Simulation summary

At the PBEsol ΔSCF on r2SCAN+rVV10 geometries level, a surface Ru atom (bonded to 9 Ru, and to Hf of the adsorbate; 0.1 Å below the adsorbate-free surface's top heavy atom) beside intact adsorbed Hf(OtBu)4 on bare Ru(0001) (coverage 0.63 per nm²) (remark: its lab check passed, but had no case like this) shows a Ru 3d5/2 BE (vs. E$_{F}$, one-point calibration to experiment) of 279.52 eV and a ΔBE(Ru 3d5/2) vs. the substrate peak of -0.47 eV.